According to DFT (r2SCAN), scandium manganese tin germanide (ScMn₆Sn₂Ge₄) in P6/mmm, no. 191 has a mean Bader basin volume (Sc) of 11.1 Å³, a mean Bader basin volume (Mn) of 12.2 Å³, a mean Bader basin volume (Sn) of 19.7 Å³ and a mean Bader basin volume (Ge) of 19.1 Å³.
At the r2SCAN+U level, Mg30NiCrO32 in P4/mmm shows a field gradient Vzz (Ni) of 0.41 ×10²¹ V/m², a field gradient's asymmetry (Ni) of 0.00, a quadrupole coupling size (Ni) of 1.61 MHz, a highest NQR line (Ni) of 0.806 MHz, a field gradient Vzz (Cr) of -10.5 ×10²¹ V/m² and a field gradient's asymmetry (Cr) of 0.00.
At the DFT (r2SCAN) level, zirconium zinc oxide (Zr₃Zn₂O) in P4₁32, no. 213 shows an elastic constant (C11) of 235 GPa, an elastic constant (C12) of 83.9 GPa and an elastic constant (C44) of 71.2 GPa.
At the DFT (r2SCAN) level, ZrSi₂ (zirconium disilicide) in P6₂22, no. 180 shows a reflectance (450 nm) of 51 %, a reflectance (550 nm) of 53 %, a reflectance (633 nm) of 52 % and a reflectance (650 nm) of 52 %.
According to DFT (r2SCAN), Gd3SbO3 in C2/m has a bulk over shear modulus of 2.24, a longitudinal sound speed of 4.52 km/s, a transverse sound speed of 2.39 km/s, a mean sound speed of 2.68 km/s, a Debye temperature of 297 K and a minimum lattice thermal conductivity of 0.72 W/(m K).
At the r2SCAN+rVV10 shifted to the HSE06 gap level, K₂LiSbBr₆ in R3̄, no. 148 shows a refractive index at long wavelengths of 2.04, an electronic permittivity of 4.15, a refractive index at 589 nm of 2.15, a birefringence at long wavelengths of 0.020, a birefringence at 589 nm of 0.013 and a Abbe number of 11.
At the DFT (r2SCAN) level, nickel platinum germanide (NiPt₃Ge₄) in Pm, no. 6 shows an electrons per atom (filled shells, Ge 4p) of 2.7 and a band centre from the Fermi level (filled shells, Ge 4p) of -4.57 eV.
At the DFT (r2SCAN) level, alpha-cerium disulfide shows a nearest neighbours (S–S) of 2.13 Å and a nearest neighbours (Ce–S) of 2.86 Å.
According to DFT (r2SCAN), samarium ruthenium boride (SmRu₂B₂) in Fddd, no. 70 has a states at the Fermi level per eV per atom of its element (Sm 5d) of 0.24, a states at the Fermi level per eV per atom of its element (Ru 4d) of 0.51 and a states at the Fermi level per eV per atom of its element (B 2p) of 0.14.
At the DFT (r2SCAN) level, RbCrP₂S₇ in C2, no. 5 shows a volume of 24.8 Å³ per atom.
At the DFT (r2SCAN) level, Y₁₂SnSi₄S₂₈ in P1, no. 1 shows a field gradient Vzz (Sn) of 1.76 ×10²¹ V/m² and a field gradient's asymmetry (Sn) of 0.39.
At the DFT (r2SCAN) level, vanadium phosphide (V₃P₂) in P4/m, no. 83 shows a plasma frequency of 1.80 eV, a rms Fermi velocity of 1.97 ×10⁵ m/s, a resistivity times mean free path of 32.9 ×10⁻¹⁶ Ω m², a lowest plasma frequency of 1.68 eV, a highest plasma frequency of 2.00 eV and a resistivity times mean free path along best axis of 27.2 ×10⁻¹⁶ Ω m².
According to DFT (r2SCAN), Ca2PdN in Cmcm has a bulk modulus of 62 GPa.
At the r2SCAN+U+rVV10 level, rubidium cobalt rhodium chloride (RbCoRhCl₆) in C2, no. 5 shows a volume of 27.0 Å³ per atom.
According to DFT (r2SCAN), CaFe2In3 in Cmcm has a states at the Fermi level per eV per atom of its element (Ca 3d) of 0.21, a states at the Fermi level per eV per atom of its element (Fe 3d) of 0.67, a states at the Fermi level per eV per atom of its element (In 5s) of 0.027 and a states at the Fermi level per eV per atom of its element (In 5p) of 0.22.
According to r2SCAN shifted to the HSE06 gap, CsPuH2F6 in C2/c has an onset of direct absorption at 1 per μm of 3.89 eV, a theoretical onset above band gap of 0.25 eV, an onset of direct absorption at 10 per μm of 7.86 eV, a direct absorption at 589 nm of 0.00 per μm and an efficiency of an ideal solar cell 0.5 μm thick by direct absorption of 0.2 %.
At the r2SCAN+rVV10 level, Cm2PoS2 in P-3m1 shows an electrons per atom (filled shells, Cm 6d) of 1.9, an electrons per atom (filled shells, Cm 5f) of 7.1, a band centre from the valence band top (filled shells, Cm 5f) of -2.92 eV, an electrons per atom (filled shells, Po 6p) of 4.5, a band centre from the valence band top (filled shells, Po 6p) of -1.48 eV and an electrons per atom (filled shells, S 3p) of 4.6.
According to r2SCAN+U, MgMnV(PO4)2F2 in P-1 has a field gradient Vzz (P) of 2.16 ×10²¹ V/m², a field gradient's asymmetry (P) of 0.47, a field gradient Vzz (F) of 9.01 ×10²¹ V/m² and a field gradient's asymmetry (F) of 0.55.
According to DFT (r2SCAN), PtIrO4 in I41md has a mean Bader charge (Pt) of 1.73 e, a mean Bader charge (Ir) of 1.88 e and a mean Bader charge (O) of -0.90 e.
According to DFT (r2SCAN), CaTiIr₂Ga intermetallic in I4̄m2, no. 119 has an elastic constant (C11) of 162 GPa, an elastic constant (C12) of 107 GPa, an elastic constant (C13) of 123 GPa, an elastic constant (C33) of 225 GPa, an elastic constant (C44) of 31.3 GPa and an elastic constant (C66) of 56.7 GPa.
According to r2SCAN+rVV10, europium manganese oxide (EuMn₂O₈) in P3̄m1, no. 164 has an electrons per atom (filled shells, Eu 5d) of 0.9, a band centre from the Fermi level (filled shells, Eu 5d) of -4.65 eV, an electrons per atom (filled shells, Eu 4f) of 6.4, a band centre from the Fermi level (filled shells, Eu 4f) of -0.67 eV, an electrons per atom (filled shells, Mn 3d) of 4.7 and a band centre from the Fermi level (filled shells, Mn 3d) of -5.95 eV.
According to DFT (r2SCAN), Sc₈SiTe₄Se₃ in R3̄m, no. 166 has an interband ε2 (0.5 eV) of 32, an interband ε2 (0.75 eV) of 10, an interband ε2 (1 eV) of 7.6, an interband ε2 (1.25 eV) of 14, an interband ε2 (1.5 eV) of 11 and an interband ε2 (2 eV) of 7.9.
According to r2SCAN shifted to the HSE06 gap, potassium silver hydride (K₂AgH₃) in Cmce, no. 64 has a refractive index at 589 nm (along a) of 1.97, a refractive index at 589 nm (along b) of 1.92 and a refractive index at 589 nm (along c) of 1.95.
At the r2SCAN+rVV10 shifted to the HSE06 gap level, lead indium chloride (Pb₃In₂Cl₈) in C2/m, no. 12 shows a refractive index at 589 nm (at 11° from c) of 2.13, a refractive index at 589 nm (along b) of 2.13 and a refractive index at 589 nm (at 11° from a) of 2.16.